Task: estimate the v2-sregTM result for Ni3PtFe4 (P4/mmm).
Answer: density of states within about 0.4 eV of the Fermi energy 0.687 states/eV per atom, degree of spin polarisation around E_F -48.02 % and largest on-site spin moment 2.786 μB

Q: What does HSE give for RhMg2Ca (Cmcm)?
A: The density of states within about 0.4 eV of the Fermi energy is 0.387 states/eV per atom.

Q: What does HSE give for Sc_Sb in famatinite-type Cu3SbSe4 (1/4 substitution)?
A: The density of states within about 0.4 eV of the Fermi energy is 0.348 states/eV per atom.

Task: estimate the r²SCAN result for Ni substituting for Rh in ScHfRhZn (F-43m) (1 in 8).
Answer: density of states within about 0.4 eV of the Fermi energy 0.623 states/eV per atom

Task: estimate the LDA result for A15 Mo3Pt (Pm-3n).
Answer: density of states within about 0.4 eV of the Fermi energy 0.979 states/eV per atom

Q: What does GGA-PBEsol give for a neutral Hf vacancy in Hf2TiCN2 (P-3m1) (24-atom cell)?
A: The density of states within about 0.4 eV of the Fermi energy is 0.282 states/eV per atom.

Q: What does vdW-DF2 give for neutral Ir_Ge (site 1 of 2) in Ir4LaSrGe4 (P4/mmm) (cell size N_atoms = 30)?
A: The density of states within about 0.4 eV of the Fermi energy is 0.397 states/eV per atom.

Q: What does HSE give for neutral V_Ru (site 4 of 4) in Rh2Ru4NbTa (Pmm2) (cell size N_atoms = 32)?
A: The density of states within about 0.4 eV of the Fermi energy is 0.710 states/eV per atom.

Q: What does LDA give for Ga2V5Si (Fmmm)?
A: The density of states within about 0.4 eV of the Fermi energy is 0.636 states/eV per atom.

Q: What does r²SCAN+SOC give for SnZnTi2 (P4/mmm)?
A: The density of states within about 0.4 eV of the Fermi energy is 0.713 states/eV per atom.

Task: estimate the r²SCAN+D3(BJ)-ATM result for Bi3Pd12Zr (P4/mmm).
Answer: density of states within about 0.4 eV of the Fermi energy 0.499 states/eV per atom

Task: estimate the rev-vdW-DF2 result for Pd25Zn2Ta9 (Cm) (dopants on nearby sites).
Answer: density of states within about 0.4 eV of the Fermi energy 0.456 states/eV per atom